Relaxed structures from a DFT study of interstitial C near the interface of amorphous Al2O3 on amorphous InGaZn4O7

They can include metastable forms and reference structures, such as a clean host or a free molecule. Learned potentials proposed many of the starting structures, and made any amorphous part.

A periodic cell (Al52CGa11In11O155Zn44, charge +2), relaxed in r2SCAN:
274
Lattice="11 0 0 0 11 0 0 0 25.5228" pbc="T T T"
O 2.201 0.318 0.008
Al 3.642 1.349 0.043
Zn 3.6 4.386 0.05
Zn 0.563 1.317 0.168
O 5.542 3.89 0.169
O 8.575 7.752 0.187
Al 10.693 4.577 0.344
Zn 2.316 6.92 0.301
Zn 10.536 7.897 0.418
Zn 5.106 8.638 0.381
Ga 6.662 0.495 0.53
O 7.019 9.726 0.596
In 7.569 5.819 0.654
O 3.222 8.821 0.779
Zn 8.631 2.311 1.406
O 2.999 5.592 1.44
O 6.017 7.197 1.443
O 3.975 1.858 1.709
O 10.427 1.544 1.811
O 7.755 3.98 2.047
O 6.898 1.351 2.144
O 10.842 4.462 2.138
O 0.852 7.6 2.089
In 7.742 8.447 2.133
In 5.717 3.168 2.255
Zn 4.467 6.507 2.373
Zn 1.341 5.702 2.531
O 8.691 6.595 2.582
Zn 2.344 8.868 2.573
Zn 10.658 10.883 2.754
Ga 3.055 0.931 3.027
O 9.522 9.344 3.001
O 1.657 10.664 3.011
Zn 0.322 2.761 3.146
O 4.851 4.833 3.29
Zn 10.45 7.638 3.48
In 8.924 4.793 3.619
O 3.779 7.901 3.601
O 6.952 9.604 3.663
O 2.145 2.386 3.804
O 4.394 10.969 3.843
Zn 6.334 0.624 3.885
O 5.503 2.478 4.393
O 1.92 5.444 4.417
Zn 5.227 9.001 4.359
In 3.402 3.829 4.616
Ga 8.637 9.989 4.648
O 10.17 3.349 4.681
O 10.274 0.158 4.791
Zn 5.759 5.687 4.765
O 0.914 8.39 4.821
O 9.918 6.33 5.038
Zn 2.569 7.273 5.009
Zn 1.079 10.341 5.006
O 7.561 4.97 5.279
O 6.367 7.346 5.442
O 7.644 0.368 5.466
Zn 4.296 0.488 5.721
In 0.332 4.817 5.696
Zn 9.378 1.53 5.923
Ga 8.124 6.829 5.896
O 8.882 8.651 5.915
O 4.619 4.641 6.059
O 2.417 0.158 6.17
In 6.426 3.222 6.169
O 5.045 9.693 6.21
In 10.778 7.975 6.544
O 1.746 3.495 6.57
O 3.184 7.68 6.793
Zn 1.418 1.571 6.88
Zn 5.203 7.938 6.976
Zn 6.597 10.651 6.996
O 5.396 1.397 7.086
O 8.184 2.492 7.144
O 0.508 6.137 7.393
Zn 2.798 9.567 7.416
O 10.662 1.441 7.601
O 8.646 6.797 7.741
O 0.794 9.345 7.669
Zn 4.601 5.043 7.951
O 6.178 4.004 8.227
Zn 2.236 6.792 8.192
Ga 1.833 3.727 8.404
O 5.538 6.715 8.407
Zn 9.643 2.858 8.524
Zn 4.154 1.185 8.555
O 6.729 9.567 8.633
Zn 0.031 10.817 8.633
Zn 6.931 2.289 8.728
Zn 7.225 5.606 8.822
O 2.47 2.063 8.878
Zn 10.156 5.714 8.866
O 2.97 5.041 8.982
O 3.837 10.278 8.953
In 8.465 8.464 9.092
O 0.299 3.988 9.366
O 8.715 4.471 9.366
O 9.479 10.157 9.718
O 2.366 7.626 9.877
Zn 5.665 7.871 9.879
O 5.605 1.47 9.952
O 8.483 2.04 10.065
O 10.332 7.154 10.197
Zn 5.657 10.444 10.186
O 1.12 10.923 10.274
O 7.445 7.136 10.401
In 2.786 9.555 10.659
Ga 8.518 0.379 10.826
Zn 2.9 4.814 10.928
In 2.086 1.633 10.974
Ga 0.982 7.255 11.004
Ga 8.359 3.666 11.072
O 4.759 8.803 11.247
Zn 0.222 4.361 11.324
Ga 5.357 2.538 11.415
O 6.549 3.988 11.448
O 4.602 5.954 11.358
Zn 10.746 9.988 11.43
O 3.616 3.148 11.465
O 7.092 10.507 11.488
Zn 8.89 7.007 11.729
O 3.464 0.251 11.801
O 9.479 4.965 11.87
O 1.568 5.736 11.992
O 1.171 8.776 12.012
O 0.664 2.664 12.115
O 9.718 0.423 12.215
C 5.259 6.205 12.252
O 9.423 8.681 12.643
O 8.405 2.651 12.914
O 5.566 1.657 13.128
Ga 10.149 1.994 13.142
Zn 6.927 5.052 13.056
Zn 4.872 8.26 13.078
Zn 7.866 9.736 13.082
Al 4.079 0.541 13.395
O 8.141 6.33 13.699
Zn 0.042 8.611 13.691
Zn 9.827 5.367 13.803
O 3.135 7.541 13.828
Zn 1.551 2.737 14.129
Al 2.076 6.097 14.073
O 6.495 8.48 14.142
Ga 7.116 2.222 14.177
Zn 4.331 3.206 14.18
O 2.778 4.445 14.199
O 0.299 6.72 14.23
O 3.135 1.644 14.275
O 4.307 9.976 14.304
O 0.203 1.254 14.395
O 10.573 3.749 14.393
O 6.243 3.965 14.452
O 7.242 10.861 14.619
O 1.304 9.642 14.795
Al 2.902 8.91 14.952
Al 7.649 7.405 15.052
Al 5.871 9.883 15.318
Al 0.422 0.012 15.536
O 7.892 1.948 15.844
O 9.165 7.823 15.885
O 9.762 10.421 15.949
O 4.37 5.678 16.018
O 1.865 6.037 15.973
Al 8.219 0.243 16.053
Al 10.795 3.787 16.127
Al 5.944 4.803 16.12
Al 0.222 6.76 16.075
O 4.579 3.231 16.195
Al 2.986 4.438 16.171
O 6.792 6.44 16.204
O 1.528 3.264 16.258
O 5.362 0.184 16.587
O 10.174 5.438 16.602
O 3.256 8.442 16.588
O 6.526 8.968 16.703
O 0.954 0.54 17.043
O 7.447 4.225 17.036
Al 9.81 8.997 17.015
O 0.418 8.24 17.076
Al 4.867 1.801 17.177
O 9.894 2.906 17.286
Al 3.567 6.479 17.441
Al 1.65 2.001 17.546
Al 8.003 2.592 17.587
Al 8.652 5.383 17.601
O 7.791 0.061 17.773
Al 6.467 7.484 17.802
O 3.083 4.739 17.947
Al 2.003 8.684 17.851
O 3.312 1.542 17.974
Al 6.147 10.284 18.032
O 6.206 2.381 18.23
O 5.089 6.534 18.432
O 7.844 6.636 18.558
O 2.483 7.218 18.635
O 9.526 9.461 18.696
O 1.133 2.943 18.942
O 2.274 10.062 18.863
O 8.823 1.941 19.143
Al 10.252 3.094 19.146
O 9.232 4.606 19.144
O 5.964 8.828 19.061
Al 8.992 0.177 19.291
Al 3.378 0.368 19.299
O 5.147 0.178 19.352
Al 2.542 4.189 19.511
Al 5.784 3.118 19.762
O 3.979 3.114 20.12
O 6.501 4.714 20.077
O 1.163 5.306 20.073
Al 5.226 5.942 20.097
Al 10.038 8.524 20.092
Al 8.212 5.647 20.183
O 0.765 8.424 20.151
O 10.712 0.275 20.283
Al 2.051 6.971 20.342
Al 1.221 10.157 20.445
O 9.358 7.019 20.49
O 3.6 5.589 20.643
Al 5.053 8.658 20.582
O 7.787 10.808 20.576
O 2.479 0.441 20.822
Al 6.148 0.367 20.924
O 10.574 3.045 20.975
O 3.325 8.349 20.988
O 5.943 2.094 21.187
O 5.881 7.179 21.194
Al 0.601 4.389 21.443
Al 10.774 1.444 21.701
O 9.563 9.208 21.673
O 5.31 9.995 21.672
Al 4.28 2.642 21.871
O 8.393 5.566 22.047
O 2.214 3.773 22.061
O 1.849 6.642 22.148
Al 9.049 7.31 22.216
Al 8.433 10.489 22.252
O 0.983 10.075 22.38
O 9.258 1.137 22.543
Al 3.31 5.349 22.523
Al 2.379 0.328 22.611
O 3.991 1.157 22.799
O 4.734 4.101 22.825
Al 2.987 8.085 22.757
O 6.854 0.332 22.989
O 1.094 1.62 22.969
O 10.811 4.83 22.981
O 7.65 7.96 23.014
Al 5.992 7.236 23.092
O 4.227 6.848 23.17
Al 8.979 4.584 23.348
O 10.449 7.506 23.308
O 7.574 3.389 23.401
Al 10.638 9.326 23.392
Al 5.087 10.565 23.405
O 3.28 9.852 23.508
Al 7.913 1.671 23.557
Al 0.827 6.363 23.664
Al 1.668 3.272 23.79
O 8.983 9.96 23.922
Al 6.064 4.227 24.001
O 2.309 5.107 24.109
O 5.775 8.877 24.107
O 6.547 5.894 24.217
O 1.941 7.88 24.225
Al 7.721 8.895 24.572
O 3.044 2.741 24.77
Al 2.137 9.572 25.023
O 5.071 0.408 25.103
O 0.412 3.16 25.114
O 9.086 4.736 25.132
O 0.313 9.558 25.11
O 8.017 1.479 25.283
O 0.368 6.141 25.439

A periodic cell (Al52CGa11In11O155Zn44, net moment 2 μB), relaxed in r2SCAN:
274
Lattice="11 0 0 0 11 0 0 0 25.5228" pbc="T T T"
Al 3.631 1.353 0.028
Zn 3.577 4.399 0.049
Zn 0.555 1.327 0.187
O 5.521 3.892 0.158
O 8.562 7.748 0.169
Al 10.684 4.573 0.346
Zn 2.241 6.972 0.383
Zn 10.511 7.894 0.441
Zn 5.089 8.632 0.385
Ga 6.645 0.494 0.527
O 7.011 9.726 0.585
In 7.559 5.807 0.667
O 3.209 8.85 0.784
Zn 8.609 2.305 1.42
O 2.983 5.598 1.434
O 5.998 7.196 1.429
O 3.955 1.857 1.689
O 10.408 1.538 1.796
O 7.732 3.976 2.041
O 6.873 1.358 2.129
O 10.839 4.455 2.131
O 0.867 7.59 2.075
In 7.734 8.438 2.129
In 5.687 3.179 2.27
Zn 4.454 6.504 2.384
O 8.671 6.573 2.543
Zn 1.342 5.673 2.57
Zn 2.353 8.881 2.608
Zn 10.665 10.878 2.75
Ga 3.044 0.941 3.028
O 9.529 9.327 2.968
O 1.651 10.668 2.993
Zn 0.303 2.752 3.155
O 4.83 4.844 3.306
Zn 10.47 7.644 3.497
In 8.903 4.791 3.626
O 3.778 7.903 3.607
O 6.955 9.606 3.646
O 2.132 2.397 3.782
O 4.389 10.967 3.812
Zn 6.316 0.632 3.872
O 5.48 2.488 4.384
O 1.913 5.452 4.441
Zn 5.242 8.987 4.378
Ga 8.64 10.004 4.624
O 10.143 3.331 4.682
In 3.383 3.82 4.666
O 10.271 0.156 4.765
Zn 5.729 5.712 4.792
O 0.915 8.386 4.818
O 9.906 6.33 5.014
Zn 2.578 7.274 5.04
Zn 1.059 10.34 5.036
O 7.541 4.986 5.275
O 7.663 0.424 5.393
O 6.346 7.37 5.465
Zn 4.285 0.51 5.696
In 0.314 4.808 5.721
Zn 9.394 1.579 5.888
Ga 8.11 6.845 5.89
O 8.877 8.661 5.881
O 2.418 0.177 6.143
O 4.627 4.652 6.079
In 6.422 3.233 6.178
O 5.079 9.744 6.185
O 1.786 3.508 6.566
In 10.759 7.977 6.555
O 3.217 7.713 6.804
Zn 1.449 1.583 6.921
Zn 6.63 10.761 6.942
O 5.379 1.443 7.05
Zn 5.248 8.047 7.056
O 8.174 2.483 7.151
O 0.518 6.156 7.403
Zn 2.783 9.591 7.407
O 10.664 1.455 7.575
O 0.784 9.397 7.603
O 8.652 6.813 7.73
Zn 4.626 5.083 7.963
O 6.193 4.024 8.242
Zn 2.255 6.806 8.189
Ga 1.867 3.756 8.41
O 5.562 6.754 8.427
Zn 4.182 1.189 8.549
Zn 9.661 2.874 8.515
O 6.76 9.679 8.537
Zn 0.01 10.828 8.615
Zn 6.957 2.318 8.763
Zn 7.252 5.613 8.833
O 2.49 2.075 8.861
Zn 10.18 5.722 8.888
O 3.823 10.296 8.92
O 2.996 5.067 8.997
In 8.379 8.491 9.057
O 0.331 3.982 9.375
O 8.737 4.475 9.373
O 9.487 10.128 9.712
O 5.628 1.435 9.939
O 2.38 7.657 9.868
O 8.533 2.038 10.069
Zn 5.549 7.662 10.066
Zn 5.703 10.376 10.122
O 10.382 7.12 10.242
O 1.115 10.928 10.247
O 7.457 7.143 10.399
In 2.799 9.585 10.65
Ga 8.546 0.372 10.817
In 2.083 1.644 10.948
Zn 3.041 4.849 10.962
Ga 1.037 7.237 11.025
Ga 8.386 3.66 11.097
O 4.764 8.895 11.237
Zn 0.285 4.368 11.328
O 4.634 5.991 11.324
Ga 5.374 2.499 11.407
O 6.584 3.907 11.444
Zn 10.748 9.931 11.384
O 3.633 3.118 11.477
O 7.121 10.496 11.467
Zn 8.911 6.976 11.718
O 3.411 0.266 11.835
O 9.528 4.939 11.867
O 1.63 5.729 12.029
O 1.188 8.777 12.017
O 0.683 2.655 12.134
O 9.76 0.381 12.2
C 5.226 6.246 12.346
O 9.424 8.649 12.661
O 8.447 2.605 12.928
Zn 6.723 5.114 13.035
O 5.567 1.636 13.142
Ga 10.177 1.945 13.118
Zn 4.882 8.153 13.052
Zn 7.854 9.704 13.063
Al 4.068 0.533 13.411
O 8.115 6.272 13.69
Zn 0.06 8.599 13.681
Zn 9.786 5.325 13.796
O 3.088 7.543 13.85
Al 2.066 6.082 14.043
Zn 1.563 2.734 14.123
Ga 7.137 2.219 14.169
Zn 4.349 3.198 14.164
O 2.79 4.435 14.22
O 0.29 6.704 14.239
O 6.517 8.484 14.155
O 3.148 1.638 14.324
O 4.305 9.97 14.318
O 0.2 1.261 14.424
O 10.617 3.768 14.41
O 6.274 3.931 14.475
O 7.25 10.859 14.619
O 1.301 9.642 14.817
Al 2.906 8.909 14.948
Al 7.656 7.372 15.019
Al 5.876 9.868 15.295
Al 0.421 0.009 15.55
O 7.901 1.939 15.859
O 9.142 7.815 15.894
O 4.385 5.677 16.024
O 1.875 6.028 15.987
O 9.762 10.418 15.965
Al 8.215 0.234 16.052
Al 10.812 3.796 16.136
Al 5.952 4.791 16.111
Al 0.234 6.747 16.068
O 4.58 3.236 16.204
Al 2.998 4.432 16.166
O 6.81 6.43 16.211
O 1.537 3.262 16.278
O 5.364 0.185 16.584
O 10.181 5.442 16.629
O 3.249 8.434 16.593
O 6.479 8.963 16.714
Al 9.802 8.983 17.009
O 0.944 0.537 17.065
O 7.445 4.221 17.053
O 0.41 8.227 17.08
Al 4.864 1.796 17.165
O 9.904 2.914 17.291
Al 3.55 6.485 17.422
Al 1.651 2 17.55
Al 8.007 2.59 17.579
Al 8.644 5.392 17.597
O 7.785 0.035 17.775
Al 6.459 7.479 17.791
Al 1.994 8.678 17.842
O 3.312 1.534 17.976
O 3.088 4.739 17.952
Al 6.132 10.273 18.02
O 6.205 2.366 18.23
O 5.072 6.55 18.432
O 7.829 6.633 18.57
O 2.471 7.215 18.636
O 9.527 9.45 18.696
O 2.265 10.051 18.866
O 1.135 2.938 18.954
O 8.823 1.93 19.132
Al 10.246 3.094 19.138
O 9.221 4.603 19.147
O 5.976 8.826 19.075
Al 8.982 0.164 19.278
Al 3.37 0.357 19.295
O 5.136 0.165 19.354
Al 2.537 4.19 19.51
Al 5.776 3.111 19.753
O 3.975 3.109 20.118
O 6.487 4.708 20.072
O 1.153 5.307 20.07
Al 5.215 5.939 20.085
Al 10.035 8.517 20.091
Al 8.2 5.646 20.18
O 0.76 8.419 20.163
O 10.707 0.269 20.282
Al 2.047 6.97 20.34
Al 1.214 10.152 20.447
O 9.358 7.011 20.49
O 3.591 5.584 20.639
Al 5.053 8.649 20.58
O 7.784 10.807 20.575
O 2.475 0.429 20.822
Al 6.142 0.358 20.916
O 10.559 3.043 20.969
O 3.326 8.341 20.989
O 5.939 2.086 21.179
O 5.876 7.166 21.192
Al 0.589 4.387 21.435
Al 10.765 1.443 21.694
O 9.555 9.204 21.668
O 5.31 9.986 21.671
Al 4.277 2.635 21.865
O 2.204 3.771 22.043
O 8.38 5.565 22.043
O 1.846 6.643 22.146
Al 9.044 7.307 22.214
Al 8.428 10.486 22.249
O 0.971 10.076 22.385
O 9.25 1.136 22.539
Al 3.301 5.341 22.517
Al 2.368 0.326 22.615
O 3.985 1.151 22.789
O 4.729 4.095 22.814
Al 2.987 8.073 22.762
O 1.087 1.625 22.95
O 6.848 0.326 22.984
O 10.797 4.829 22.969
O 7.642 7.963 23.003
Al 5.989 7.227 23.09
O 4.226 6.833 23.163
Al 8.967 4.584 23.347
O 10.45 7.502 23.295
O 7.562 3.385 23.391
Al 10.631 9.317 23.396
Al 5.08 10.555 23.402
O 3.276 9.841 23.496
Al 7.904 1.668 23.556
Al 0.832 6.359 23.67
Al 1.66 3.274 23.78
O 8.977 9.956 23.917
Al 6.051 4.224 24.001
O 2.29 5.096 24.091
O 5.763 8.867 24.103
O 6.55 5.887 24.206
O 1.947 7.867 24.234
Al 7.71 8.893 24.569
O 3.044 2.748 24.749
Al 2.127 9.57 25.017
O 5.058 0.405 25.088
O 0.408 3.162 25.102
O 9.078 4.728 25.125
O 0.306 9.539 25.108
O 8.004 1.476 25.278
O 0.346 6.14 25.43
O 2.183 0.33 25.468

A periodic cell (Al52CGa11In11O155Zn44, charge -1, net moment 1 μB), relaxed in r2SCAN:
274
Lattice="11 0 0 0 11 0 0 0 25.5228" pbc="T T T"
Al 3.627 1.352 0.014
O 5.51 3.883 0.148
Zn 3.568 4.395 0.054
Zn 0.551 1.327 0.199
O 8.559 7.745 0.164
Al 10.677 4.568 0.342
Zn 2.217 6.984 0.408
Zn 5.081 8.628 0.392
Ga 6.636 0.488 0.528
Zn 10.5 7.887 0.462
O 7.007 9.72 0.586
In 7.55 5.796 0.675
O 3.2 8.859 0.783
Zn 8.602 2.295 1.43
O 2.975 5.595 1.43
O 5.985 7.193 1.422
O 3.947 1.849 1.673
O 10.399 1.523 1.787
O 7.714 3.963 2.031
O 6.865 1.351 2.127
O 10.836 4.444 2.121
O 0.866 7.582 2.067
In 7.727 8.426 2.139
In 5.672 3.17 2.279
Zn 4.45 6.493 2.391
O 8.646 6.55 2.518
Zn 1.338 5.652 2.583
Zn 2.352 8.878 2.623
Zn 10.662 10.87 2.761
Ga 3.041 0.938 3.025
O 9.527 9.309 2.975
O 1.648 10.666 2.977
Zn 0.296 2.741 3.157
O 4.822 4.833 3.312
Zn 10.486 7.641 3.509
In 8.895 4.777 3.619
O 3.777 7.896 3.606
O 6.957 9.598 3.655
O 2.128 2.394 3.77
O 4.396 10.954 3.786
Zn 6.33 0.619 3.869
O 5.465 2.464 4.397
O 1.899 5.449 4.45
Zn 5.226 8.999 4.379
Ga 8.647 9.994 4.641
O 10.127 3.311 4.674
In 3.365 3.817 4.692
O 10.276 0.143 4.768
Zn 5.728 5.717 4.79
O 0.932 8.393 4.809
O 9.894 6.341 4.995
Zn 2.58 7.258 5.047
Zn 1.073 10.348 5.046
O 7.536 4.98 5.268
O 7.667 0.421 5.395
O 6.358 7.378 5.458
Zn 4.312 0.565 5.662
In 0.291 4.801 5.739
Zn 9.398 1.592 5.875
Ga 8.123 6.838 5.884
O 8.881 8.67 5.925
O 2.449 0.209 6.116
O 4.64 4.657 6.082
In 6.428 3.241 6.18
O 5.048 9.758 6.191
O 1.813 3.512 6.561
In 10.787 8.004 6.561
O 3.237 7.706 6.802
Zn 1.451 1.592 6.899
Zn 6.62 10.767 6.938
Zn 5.263 8.04 7.042
O 5.394 1.451 7.06
O 8.178 2.484 7.155
O 0.523 6.18 7.408
Zn 2.855 9.614 7.362
O 10.673 1.459 7.569
O 0.843 9.432 7.575
O 8.632 6.773 7.726
Zn 4.629 5.088 7.965
Zn 2.264 6.818 8.191
O 6.191 4.021 8.258
Ga 1.872 3.76 8.407
O 5.564 6.759 8.431
Zn 4.185 1.204 8.544
Zn 9.668 2.884 8.501
O 6.751 9.685 8.533
Zn 0.029 10.83 8.6
Zn 6.962 2.311 8.759
Zn 7.254 5.606 8.827
O 2.499 2.084 8.877
Zn 10.185 5.722 8.876
O 3.838 10.309 8.928
O 3 5.069 9.006
In 8.371 8.484 9.002
O 0.34 3.985 9.382
O 8.744 4.473 9.385
O 9.491 10.112 9.689
O 5.63 1.44 9.945
O 2.399 7.65 9.881
O 8.547 2.031 10.073
Zn 5.56 7.67 10.067
Zn 5.693 10.378 10.115
O 10.406 7.102 10.253
O 1.111 10.926 10.252
O 7.466 7.156 10.393
In 2.798 9.588 10.638
Ga 8.543 0.35 10.786
In 2.085 1.646 10.946
Zn 3.044 4.844 10.961
Ga 1.057 7.223 11.035
Ga 8.398 3.656 11.094
O 4.761 8.893 11.243
Zn 0.285 4.369 11.329
O 4.648 5.976 11.325
Zn 10.739 9.889 11.346
Ga 5.378 2.498 11.412
O 3.64 3.122 11.517
O 6.599 3.893 11.465
O 7.113 10.503 11.465
Zn 8.923 6.976 11.695
O 3.408 0.266 11.837
O 9.529 4.939 11.879
O 1.191 8.771 12.02
O 0.667 2.642 12.133
O 1.642 5.723 12.059
O 9.745 0.331 12.189
C 5.235 6.241 12.348
O 9.421 8.634 12.669
O 8.469 2.599 12.948
Zn 6.74 5.116 13.033
Zn 4.877 8.148 13.047
Ga 10.175 1.887 13.076
Zn 7.856 9.704 13.051
O 5.562 1.638 13.161
Al 4.053 0.542 13.414
O 8.119 6.272 13.709
Zn 0.063 8.61 13.676
Zn 9.796 5.344 13.798
O 3.091 7.549 13.862
Al 2.071 6.085 14.041
Zn 1.537 2.763 14.118
Zn 4.342 3.199 14.145
Ga 7.141 2.221 14.171
O 2.799 4.444 14.238
O 6.51 8.488 14.155
O 3.118 1.648 14.315
O 0.306 6.729 14.264
O 4.299 9.985 14.325
O 0.161 1.29 14.447
O 10.687 3.838 14.432
O 6.279 3.934 14.476
O 7.255 10.855 14.622
O 1.301 9.665 14.811
Al 2.903 8.924 14.946
Al 7.649 7.379 15.02
Al 5.872 9.872 15.29
Al 0.419 0.025 15.551
O 7.895 1.938 15.87
O 9.116 7.834 15.912
O 4.392 5.674 16.033
O 1.897 6.034 16.012
O 9.766 10.429 15.976
Al 8.213 0.234 16.056
Al 5.959 4.794 16.104
Al 0.261 6.753 16.084
O 4.58 3.229 16.197
Al 10.835 3.826 16.153
Al 3.014 4.421 16.171
O 6.807 6.436 16.216
O 1.55 3.266 16.297
O 5.365 0.192 16.585
O 3.244 8.451 16.593
O 10.196 5.469 16.663
O 6.448 8.962 16.715
O 7.451 4.231 17.049
Al 9.801 8.991 17.011
O 0.95 0.541 17.067
O 0.411 8.242 17.079
Al 4.867 1.799 17.166
O 9.909 2.936 17.29
Al 3.536 6.481 17.417
Al 1.656 2.002 17.558
Al 8.012 2.604 17.575
Al 8.644 5.406 17.602
O 7.782 0.017 17.777
Al 6.449 7.481 17.79
Al 1.996 8.689 17.843
O 3.317 1.534 17.983
O 3.099 4.732 17.962
Al 6.125 10.271 18.02
O 6.208 2.373 18.229
O 5.058 6.562 18.436
O 7.816 6.634 18.578
O 2.46 7.218 18.632
O 9.532 9.45 18.7
O 2.265 10.056 18.873
O 1.135 2.934 18.963
O 8.829 1.925 19.116
Al 10.245 3.098 19.137
O 5.98 8.829 19.08
O 9.208 4.602 19.151
Al 8.979 0.16 19.275
Al 3.372 0.36 19.304
O 5.137 0.167 19.358
Al 2.538 4.19 19.521
Al 5.773 3.109 19.753
O 3.974 3.1 20.123
O 6.478 4.707 20.069
O 1.145 5.311 20.064
Al 5.207 5.938 20.081
Al 10.035 8.515 20.094
Al 8.19 5.649 20.182
O 0.76 8.422 20.168
O 10.706 0.272 20.283
Al 2.042 6.971 20.338
O 9.358 7.009 20.489
Al 1.211 10.155 20.454
O 3.584 5.579 20.635
Al 5.053 8.644 20.58
O 7.785 10.809 20.574
O 2.475 0.426 20.83
Al 6.144 0.354 20.924
O 10.548 3.047 20.966
O 3.326 8.335 20.985
O 5.942 2.085 21.178
O 5.875 7.16 21.189
Al 0.578 4.393 21.431
Al 10.76 1.447 21.692
O 9.55 9.204 21.665
O 5.309 9.98 21.67
Al 4.282 2.629 21.867
O 2.193 3.775 22.031
O 8.37 5.567 22.04
O 1.842 6.643 22.142
Al 9.041 7.307 22.213
Al 8.428 10.486 22.25
O 0.964 10.078 22.39
O 9.247 1.137 22.539
Al 3.294 5.337 22.516
Al 2.362 0.325 22.626
O 3.986 1.145 22.787
O 4.725 4.093 22.806
Al 2.985 8.066 22.761
O 1.084 1.631 22.936
O 6.845 0.324 22.974
O 10.786 4.834 22.961
O 7.638 7.965 23
Al 5.987 7.222 23.091
O 4.224 6.826 23.156
Al 8.957 4.586 23.346
O 10.449 7.501 23.287
O 7.554 3.383 23.382
Al 10.628 9.313 23.405
Al 5.076 10.542 23.402
O 3.275 9.831 23.486
Al 7.898 1.667 23.556
Al 0.83 6.358 23.672
Al 1.655 3.274 23.774
O 8.973 9.955 23.916
Al 6.044 4.222 24
O 2.281 5.091 24.082
O 5.758 8.861 24.102
O 6.549 5.882 24.198
O 1.949 7.859 24.234
Al 7.707 8.889 24.573
O 3.045 2.749 24.733
Al 2.122 9.565 25.013
O 5.053 0.397 25.079
O 0.404 3.16 25.091
O 9.072 4.723 25.118
O 0.302 9.527 25.109
O 7.991 1.473 25.275
O 2.176 0.335 25.418
O 0.336 6.136 25.423
